Calculations on the reaction of HF with SiH₃–SnH₃ (model compound for SiGeSn) that cleaves the Si–Sn linkage in aqueous solution (3 extra explicit H2O, [etchant] = 1 M, associative pathway) with LC-ωPBE-D3(BJ)/SMD//B3LYP-D4 (remark: this method missed its lab check; rough, as its top isn't a saddle) yield an overall free-energy barrier ΔG‡ (25 °C, largest climb from the reactants or any earlier minimum) of 101.7 kJ mol⁻¹ and a log10 of the Eyring rate constant per bond (s⁻¹) at 25 °C and 1 M etchant of -5.0.
With PBE0-D3(BJ)/SMD//B3LYP-D4, we obtain for the aqueous cleavage of the Si-O bond of Si(OH)2-O in the ring Si(OH)2O(SiH2O)3 (a cluster model of SiO2) by F⁻ (3 extra explicit H2O, [etchant] = 1 M, associative pathway) (remark: this method missed its lab check) an overall free-energy barrier ΔG‡ (25 °C, largest climb from the reactants or any earlier minimum) of 60.8 kJ mol⁻¹ and a log10 of the Eyring rate constant per bond (s⁻¹) at 25 °C and 1 M etchant of 2.1.